Simulation summary

Formula; System; Functional; Remark; Area-normalised count of contacts from film hafnium to electrode tungsten [per nm²]; Minimum Hf(film)–W(electrode) interatomic distance d_min [angstrom]; Average Hf(film)–W(electrode) bond length [angstrom]
a shorted capacitor of polar (Pca21) Hf0.5Zr0.5O2 (001) between W(110) electrodes; 8 cation planes thick, ordered alloy, bcc W strained to fit the film, abrupt single-domain model, polarization counted from cubic fluorite, at the interface that the polarization points toward; r²SCAN+rVV10; not checked against measurements; 15.1; 2.85; 3.30